Computed values

With B2GP-PLYP-D3(BJ)//ωB97X-D3(BJ), we obtain for the gas-phase electron-impact dissociative ionization Ir(CO) + e⁻ → CO⁺ + Ir + 2e⁻ (remark: not checked against measurements) a thermochemical threshold energy at 0 K of 16.95 eV.
With CCSD(T)//ωB97X-D3(BJ), we obtain for the gas-phase dissociative ionization e⁻ + IrOI2 → IrOI + I⁺ + 2 e⁻ (remark: not checked against measurements; some of this molecule's thresholds have a large triples correction; includes a large, rough spin-orbit shift; a ground state's spin is unsure) a thermochemical threshold energy at 0 K of 12.43 eV.
Calculations on the gas-phase dissociative electron attachment e⁻ + Sn(iPr)(NMe2)2 → Sn(NMe2)2⁻ + iPr with r2SCAN-D4//ωB97X-D3(BJ) (remark: not checked against measurements) yield a thermochemical threshold energy at 0 K of 0.03 eV.
Calculations on dissociative electron attachment to gas-phase SnCl(NH2)3 forming NH2⁻ and SnCl(NH2)2 with PBE0-D3(BJ)//ωB97X-D3(BJ) (remark: not checked against measurements) yield a thermochemical threshold energy at 0 K of 2.40 eV.